Within TASK, an O vacancy plus N close to the interface between amorphous SiO2 and β-phase Ga2O3(-201) (1.0 Å into the β-Ga2O3 from interface 1) (remark: one site in one model; a metastable level in HSE06; the defect moves or rebonds away from this site; includes a wider rearrangement of the stack; the same calculation in HSE06 missed its lab check) is found to have a (+3/+2) defect level above EV of β-Ga2O3 of 2.23 eV.